DFT results

formula; space group; system; functional; remark; result; expt.
AlTaO4; Pbcn; -2% biaxial strain in the (100) plane; HSE06@PBE; doubtful: the k-points may have missed a band edge, or a crossing of bands; computed VBM–CBM gap 5.29 eV; -
ordered ZnSe0.5Te0.5; R3m; +3% uniaxial strain along [0001]; DFT-r2SCAN; -; cell volume per atom 26.0 Å³/atom; -
GaSc2In2N5; R3m; -; DFT-PBE; -; "volumetric mass density 6.467 g/cc; average distance from each atom to its closest neighbor 2.255 angstrom; cell length a 3.238 angstrom; cell length c 38.97 angstrom; mean distance between the gallium site and the 6 closest atoms 2.214 angstrom"; -
hcp Ni; -; -0.8% biaxial strain in the (11-20) plane; DFT-PBE; -; net magnetization 0.64 μB per atom; unstrained Ni (fcc, Fm-3m): saturation moment per atom = 0.6 μB